MgCuGa (I4mm) / PBEsol / N(E) within ~0.2 eV of E_F 0.299 states/eV per atom / mean magnitude of the group velocity on the Fermi surface 10.31 10⁵ m/s / free-carrier plasma energy averaged over all directions 7.941 eV / ħω_p,ab 7.990 eV / bare c-axis plasma frequency ω_p,c 7.843 eV / direction-averaged resistivity scaling figure of merit (ρ_0λ) 9.175 10⁻¹⁶ Ω m²
cubic HfTiMo2 (Fm-3m) / PBEsol / N(E) within ~0.2 eV of E_F 1.536 states/eV per atom / mean magnitude of the group velocity on the Fermi surface 4.432 10⁵ m/s / free-carrier plasma energy averaged over all directions 8.019 eV / direction-averaged resistivity scaling figure of merit (ρ_0λ) 4.358 10⁻¹⁶ Ω m²
monoclinic Au2Cu2In (C2/m) / HSE06 / N(E) within ~0.2 eV of E_F 0.244 states/eV per atom
orthorhombic Ti3Mo (Cmmm) / HSE06 / N(E) within ~0.2 eV of E_F 1.025 states/eV per atom
Ti2MoNi (P4/mmm) / PBEsol / N(E) within ~0.2 eV of E_F 0.900 states/eV per atom / mean magnitude of the group velocity on the Fermi surface 2.973 10⁵ m/s / Voigt–Reuss–Hill shear modulus 49.67 GPa / Hill Young's modulus E_H 136.2 GPa / elastic tensor component C11 253.8 GPa / elastic tensor component C12 166.5 GPa
trigonal Ni2AuSn2 (P3m1), at 12 GPa / PBEsol / N(E) within ~0.2 eV of E_F 0.371 states/eV per atom
orthorhombic BaNi2Si (Pmmn) / PBEsol / N(E) within ~0.2 eV of E_F 0.471 states/eV per atom / Voigt–Reuss–Hill shear modulus 24.97 GPa / Hill Young's modulus E_H 66.92 GPa / ν_H 0.340 / longitudinal wave speed c_L in a polycrystal 4.104 km s⁻¹ / polycrystalline shear wave velocity 2.021 km s⁻¹
tetragonal TaNi2Si2 (I4/mmm), same cell size and shape as HfNi2Si2 / HSE06 / N(E) within ~0.2 eV of E_F 0.298 states/eV per atom
tetragonal LaTiBN (P4/nmm), same cell size and shape as LaRuBN / LDA / N(E) within ~0.2 eV of E_F 0.956 states/eV per atom
hexagonal Zr2NS (P6_3/mmc) / PBEsol / N(E) within ~0.2 eV of E_F 0.390 states/eV per atom / Voigt–Reuss–Hill shear modulus 109.5 GPa / Hill Young's modulus E_H 275.1 GPa / elastic tensor component C11 301.4 GPa / elastic tensor component C12 109.2 GPa / elastic tensor component C13 138.1 GPa
Ba2CrO4 (I4/mmm) / MVS / N(E) within ~0.2 eV of E_F 0.472 states/eV per atom / spin polarization ratio near the Fermi energy 100 % / maximum local spin moment 2.086 μ_B
L12 NbIr3, under biaxial strain of +2.25% in the (001) plane, other dimensions fixed / SCAN / N(E) within ~0.2 eV of E_F 0.350 states/eV per atom / mean magnitude of the group velocity on the Fermi surface 6.299 10⁵ m/s / strain energy per atom 35.85 meV atom⁻¹ / half-trace of the in-plane stress tensor (compression negative) 16.95 GPa